We ran r2SCAN+rVV10 on a self-supporting (100)-cut sheet of orthorhombic HfO2 (polar space group Pmn2_1, No. 31) made up of 8 layers of cations (bare slab, Miller indices for a 3.4 × 5.1 × 3.8 Å cell) (remark: not checked against measurements; the k-mesh can miss a band edge) and found that its electron affinity measured from the bulk EC to the mean of the two surface vacuum levels is 1.47 eV.
When a free-standing (-111) film of 5 cation layers cut from monoclinic (P21/c) ZrO2 (with 1 × (O replaced by 2 Cl) on each face per 44 Å² cell) is calculated with r2SCAN+rVV10 (remark: not checked against measurements; the k-mesh can miss a band edge), the electron affinity measured from the bulk EC to the mean of the two surface vacuum levels is 3.92 eV.
We ran one-shot HSE06 on r2SCAN+rVV10 orbitals and geometries on a slab model of the orthorhombic Pca21 Hf0.5Zr0.5O2 (111) surface (free-standing, 5 cation layers) (c-axis polarization, plane-by-plane Hf/Zr alternation, top and bottom each with 1 × (2 Cl in place of one O) per 45 Å² cell) (remark: not checked against measurements; it may have no barrier to the lower form; only metastable; the k-mesh can miss a band edge) and found that its E_vac − E_CBM(bulk) at the positive polar face is 1.77 eV and its electron affinity E_vac − EC (bulk EC, surface with negative bound polarization charge) is 3.97 eV.